Computed values

1. Ga₃Ti₄Si₅ [Cm]: r2SCAN meta-GGA mean first-shell distance at the Ti site 2.756 Å